First-principles data

[r²SCAN ΔSCF] InGaZnO4 in a low-density amorphous state at 5.24 g/cm³, In atom (with a share of the trapped electrons; neighbours O at 2.15, 2.29, 2.31 and 2.54 Å; nearest metal In at 2.86 Å; 3.44 Å from the defect) at interstitial H (charge -1; as a hydroxyl; nearest metals In at 2.6 Å, Zn at 2.6 Å, Ga at 3.0 Å, Ga at 3.0 Å and Ga at 3.1 Å) (remark: not checked against measurements; a learned potential made the glass; metals trap two of the electrons, and in HSE06 such forms are almost never as stable as charge +1; without the cell's charged background, about 0.2 eV higher per unit of positive charge): core-level In 3d binding-energy shift (relative to its element's mean in the defect-free film) = -0.22 eV
[ωB97M-V/SMD//B3LYP-D4 with 12 explicit outer waters] [Co(NH2OH)(H2O)5]²⁺ in aqueous solution, octahedral, quartet, ligand bound by 1 O on N, protonated at amine N; ligand, in any protonation state: hydroxylamine: total intrinsic atomic orbital charge on the outer waters = 0.42 e
[DFT (r2SCAN)] wurtzite AlN with Ca on 8.33% of the cation sites and Hf on 8.33% of the cation sites, (0001) film at +3% biaxial strain, one quasi-random Al40Ca4Hf4N48 cell (remark: not checked against measurements): longitudinal sound speed along c at open circuit = 8.41 km/s
[hybrid DFT (HSE06)] germanium dangling bond backed by three germanium atoms near the interface between nitrided GeO2 and (001) germanium, at a depth of 0.9 Å in the Ge from interface 2 (remark: one site in one model): net spin moment (charge state -1) = 0.00 μB, length of the Ge atom's shortest bond, to Ge (charge state -1) = 2.532 Å, intrinsic atomic orbital (IAO) charge of the Ge atom (charge state -1) = -0.07 e
[PBE0-D3(BJ) on r²SCAN+rVV10 geometries] porous organosilica glass (SiCOH) with Me/Si = 2/3 (simulation cell: Si27C18O45H54), reaction Si-O + HCl → Si-Cl + H-O of one molecule with one Si-O bond, one bond chosen as representative, 1.62 Å long, coordination 3 O + 1 C at the attacked Si and 2 Si at the leaving O, angle at that O 141° (remark: the glass is a bond-switching model): calculated gap of the cell at Γ (before the molecule comes) = 7.82 eV, calculated gap of the cell at Γ (with the molecule beside it, before it reacts) = 7.87 eV, calculated gap of the cell at Γ (at the transition state) = 7.02 eV, calculated gap of the cell at Γ (in the product) = 7.71 eV
[HSE06 on r²SCAN geometries] amorphous In-Zn oxide (In:Zn = 2:1), Zn atom (bonded to 4 O at 1.90 to 2.12 Å), defect-free, quenched sample 2 (remark: such values missed their lab check; a learned potential made the glass): quadrupole coupling C_Q of ⁶⁷Zn = 21.6 MHz
[DFT (PBEsol)] 180° domain wall on the (010) plane of Pca2_1 ZrO2, tetragonal motif and polar-layer registry both preserved, strains εaa = +1.5% and εbb = 0% transverse to the polarization (remark: not checked against measurements): wall energy = 296.8 mJ/m², barrier for the whole wall to move one step (with oxygen staying in its cation tetrahedron) = 20.9 mJ/m², change in polarization across the wall (with oxygen staying in its cation tetrahedron) = 103.1 μC/cm²
[ωB97M-V//ωB97X-D3(BJ)] gas-phase dissociative electron attachment e⁻ + B(OEt) → B + OEt⁻ (remark: not checked against measurements): thermochemical threshold energy at 0 K = 4.74 eV
[r²SCAN+rVV10//rev-vdW-DF2] reaction Hf(N(CH3)2)3(NH2)* → Hf(N(CH3)2)3* + NH2* on Hf/N-terminated HfN(100) (remark: this method puts whole depositions too far uphill; the program warned about an electronic state): reaction energy (each species adsorbed separately) = 0.83 eV
[HSE06//r²SCAN+rVV10] rearranged form of fluorinated wurtzite ZnO(10-10), with F, after replacing 2.2 O per nm² by 2 F each, reaction O(surface) + F2(g) → 2 F(surface) + 1/2 O2(g), 1.34 nm² cell (remark: not checked against measurements; a rebuilt layer, which a real surface needn't reach): mean reaction energy (from zero up to this coverage) = -4.46 eV
[ωB97X-D3(BJ)] gaseous C2F⁻, singlet, anion of: fluoroethynyl radical: least positive Hirshfeld charge on one C atom = -0.63 e, most positive Hirshfeld charge on one C atom = -0.25 e, Hirshfeld charge on the F atom = -0.12 e
[B3LYP-D4/C-PCM] aqueous cleavage of the Si-N bond of Si(SiH3)(NH2)2-NHSiH3 (a cluster model of silicon-rich nitride) by H3PO4, with 3 extra explicit water molecules and 1 M etchant, via an associative route (remark: this method missed its lab check; probably overstates the barrier, as another protonated group would leave first; ωB97M-V's Si-N barriers are far below those from measured etch rates): Gibbs energy rise at 25 °C (between the two points that set ωB97M-V's barrier) = 61.3 kJ/mol
[ωB97M-V//ωB97X-D3(BJ)] gaseous AlH(iPr), name: hydrido(isopropyl)aluminium: Al 3p share of the orbital emptied by vertical ionization = 48 %, Al 3s share of the orbital emptied by vertical ionization = 22 %, C 2p share of the orbital emptied by vertical ionization = 12 %, H 1s share of the orbital emptied by vertical ionization = 10 %, share of the orbital emptied by vertical ionization that lies outside the free atoms' occupied shells = 6 %, root-mean-square radius of the orbital emptied by vertical ionization = 1.9 Å
[DFT (r2SCAN)] amorphous In-Zn oxide (In:Zn = 1:1), O atom (bonded to 2 In and 2 Zn at 1.92 to 2.13 Å), defect-free, quenched sample 2 (remark: such values missed their lab check; a learned potential made the glass): quadrupole coupling C_Q of ¹⁷O = 1.47 MHz, field-gradient asymmetry η = 0.54
[PBE0-D3(BJ) on r²SCAN+rVV10 geometries] bridged organosilica glass (SiCOH) with 25% CH2 and 75% O bridges (simulated as Si32C16O48H32), reaction Si-O + HF → Si-F + H-O of one molecule with one Si-O bond, single typical site: bond length 1.63 Å, Si under attack with 4 O neighbors, departing O with 2 Si neighbors and a bond angle of 128° (remark: the same calculation in r2SCAN+rVV10 missed its lab check on reaction energies; the glass is a bond-switching model): reaction energy (from the free gas and the empty glass, negative if favourable) = 0.44 eV
[transition-state theory on HSE06-D3(BJ)//r²SCAN+rVV10] amorphous SiO2 surface with an OH density of 4.1 nm⁻², tetrakis(dimethylamido)titanium adsorbed on a full inhibitor layer of acetic acid (bound by AcOH + OH* → C2H3O2* + H2O; 3.4 per nm²), less one molecule per cell,, supercell area 1.45 nm², p_gas = 10 Pa (remark: not checked against measurements; one patch of a glass that a learned potential made; the slab has a lower form; with estimated vibrations): log10 of the equilibrium fractional coverage by the intact molecule, ignoring reactions (250 °C) = -7.5
[ωB97X-D3(BJ)] gas-phase reaction RuO4 + SiH(OSiH3)3 → RuH(O)3(OSi(OSiH3)3), second reactant: a molecular model of a hydride; surface modeled: silica (remark: a species has a lower, rearranged form): Hirshfeld charge on the Ru in the product = 0.96 e, Hirshfeld charge on the Si at the reaction site in the product = 0.58 e
[a mean-field microkinetic model on optB88-vdW//rev-vdW-DF2 (worse than guessing on published processes)] plasma-free ALD of Ru on Ru(0001) with cyclopentadienyl(ethyl)ruthenium dicarbonyl pulsed first, O3 second and H2 third, doses: 10 Pa for 2 s then 100 Pa for 10 s then 100 Pa for 10 s, with 5 s purges (remark: this model missed its lab check; the model has no sink for the precursor's carbon, so any that stays limits growth; no growth of Ru, with solid RuO2 favoured; that may be false, as this functional puts deposition too far uphill): net Ru growth per cycle (100 °C) = 0.00 atoms/nm²
[DFT (r2SCAN)] monoclinic (P21/c) ZrO2 with Si on 3.12% of the cation sites and uncompensated vacancies on 1.56% of the O sites, stress-free, one quasi-random Zr31SiO63 cell (remark: not checked against measurements): energy relative to the polar Pca21 phase = -32.3 meV per formula unit
[RPBE//rev-vdW-DF2] SiI3 adsorbate on the CoSi(100) slab with mixed Co–Si termination and a pre-existing O adlayer of 7.7 atoms/nm², simulation cell of 1.17 nm² in the surface plane (remark: the same calculation in rev-vdW-DF2 missed its lab check on clean surfaces; the surface itself rearranges; the layer rearranges into a lower form than its reference; an adsorbed state may be short-lived; the layer has a lower arrangement that the search missed): change in adsorption energy from the clean surface (positive if weaker) = 0.44 eV
[r²SCAN+rVV10] C-for-Se substitution in a freestanding 1T-phase SnSe2 monolayer (remark: depends on the cell's size; the same atoms are lower as another defect; such values missed their lab check): transition level above valence band (0/-1) = 1.17 eV, transition level below conduction band (0/-1) = -0.07 eV, transition level relative to the vacuum level (0/-1) = -5.16 eV
[ωB97M-V/SMD//B3LYP-D4 with no outer waters] the aqueous equilibrium [TaF(OH)4(H2O)] + HF ⇌ [TaF2(OH)3(H2O)] + H2O (remark: not checked against measurements, and ωB97M-V/SMD's mean absolute error on binding constants is 8.1 log units): log10 of the equilibrium constant at 25 °C = 8.9, standard Gibbs energy of reaction at 25 °C = -50.7 kJ/mol
[rev-vdW-DF2//PBE0-D3(BJ)] gas-phase reaction MoOCl4 → MoCl4 + O (remark: not checked against measurements): reaction enthalpy at 298 K = 553.2 kJ/mol
[RPA@PBEsol//r²SCAN+rVV10] AlMe2Cl adsorbed on W(110), with half a layer of O in threefold hollows (2×1), adsorbed without dissociation, 0.88/nm² (remark: not checked against measurements; counts from the monomer, though the vapour can be largely dimers; at best metastable, as a reacted form is lower in r2SCAN+rVV10): adsorption energy (negative if bound) = -1.67 eV
[DFT (r2SCAN)] substitutional Co on the Si site at the Si-terminated CoSi2(111)/Ta-terminated WC-type TaN(0001) coincidence interface, most favourable site, a single antisite atom per 0.86 nm², 7:12 in-plane cell ratio, misoriented by 10.9°, TaN strained -2.2%/-2.2% (remark: an idealized interface, with no sites tried inside the TaN): shortest Co-Si distance from the antisite atom = 2.35 Å, shortest Co-Co distance from the antisite atom = 2.62 Å, Bader charge of the Co antisite atom = -0.11 e, Hirshfeld magnetic moment of the Co antisite atom = 0.44 μB, Voronoi volume of the Co antisite atom = 11.5 Å³
[r²SCAN+rVV10] single silver adatom on a bare AlN(10-10) surface (remark: this method missed its lab check on barriers): hopping diffusion barrier in the easiest direction = 0.259 eV
[LAK + Landauer transport] Al substituting for Ru at the Σ3 (111)[1-10] symmetric tilt grain boundary in CsCl-type RuAl, 6.49 solute atoms per nm² (remark: the same calculation in r2SCAN missed its lab check on pure metals' clean boundaries; may not be converged): specific resistance added to the clean boundary's = 1.49 fΩ m², specific resistance = 3.02 fΩ m², mean electron reflection probability = 80.7 %, Landauer conductance per area = 0.2675 ×10¹⁵ S/m²
[DFT (r2SCAN)] non-crystalline In–Ga–Zn oxide with [In]:[Ga]:[Zn] = 1:3:2, Ga atom (with a share of the trapped electrons; neighbours O at 1.92, 1.93 and 1.99 Å; nearest metal Zn at 2.52 Å; 1.44 Å from the defect) at an O vacancy (charge 0; the missing O was bonded to 1 In, 1 Ga and 1 Zn; nearest metals Ga at 1.4 Å, Zn at 1.6 Å, In at 2.4 Å, Ga at 3.1 Å and In at 3.4 Å) (remark: a learned potential made the glass): gain of s electrons in the atom's sphere (relative to the same atom without the defect) = 0.12
[ωB97M-V/C-PCM//B3LYP-D4] HF2⁻ attack on a Si(OSiH3)(OH)2-OH cluster representing SiO2 with Si–O bond rupture in aqueous medium, with 3 extra explicit water molecules and 1 M etchant, via an associative route (remark: this method missed its lab check): Gibbs energy of the reactant complex relative to the separated reactants (25 °C) = 3.0 kJ/mol, Gibbs energy of the first transition state relative to the separated reactants (Si-F forms and H transfer, 25 °C) = 47.9 kJ/mol, Gibbs energy of the first intermediate relative to the separated reactants (adduct, 25 °C) = 28.9 kJ/mol, Gibbs energy of the second transition state relative to the separated reactants (2 H transfers, 25 °C) = 40.0 kJ/mol, Gibbs energy of the second intermediate relative to the separated reactants (adduct, 25 °C) = 24.6 kJ/mol, Gibbs energy of the third transition state relative to the separated reactants (Si-O breaks, 25 °C) = 29.1 kJ/mol
[r²SCAN+rVV10] Si(111), with one H on each top Si atom, etch step (*Si)3SiH + Br2(g) → (*Si)2SiHBr + *SiBr (Br2 breaking the Si-Si back bond), 1.15 nm² cell (remark: a ligand bridges two atoms, which the equation doesn't show; other bonds change too): zero-point correction to the reaction energy (from the separated reactants to the product) = 0.02 eV
[PBE0-D3(BJ)//ωB97X-D3(BJ)] gas-phase DEA channel TiF2(NH2) + e⁻ → TiF2⁻ + NH2 (remark: not checked against measurements): thermochemical threshold energy at 0 K = 3.18 eV
[LAK ΔSCF on r²SCAN geometries] W(001)/orthorhombic Hf0.5Zr0.5O2/W(001) stack with 6.0 extra O atoms per nm², added F atom (bonded to 2 Hf at 2.23 to 2.45 Å and 1 W at 2.31 Å; 1.9 Å into the orthorhombic Hf0.5Zr0.5O2 from the electrode's outer plane that the polarization points away from) at F on O's site (1.9 Å into the orthorhombic Hf0.5Zr0.5O2 from the electrode's outer plane that the polarization points away from) in a stack (remark: atoms' shifts narrowly missed their lab check; one small model of the interface; the stack has a lower, rebuilt form; the oxide's binding energies are probably too high): core-level F 1s binding energy (from the Fermi level, calibrated to one measured line) = 685.23 eV